Ta_i in tetragonal Al2AsSb (P-4m2, No. 115) (chemically ordered alloy) was studied in hybrid DFT (HSE06), where its shortest Ta–Al separation, defect charge +2 equals 2.78 angstrom, its shortest Ta–Al separation, defect charge +1 equals 2.70 angstrom and its shortest Ta–Al separation, defect charge 0 equals 2.68 angstrom.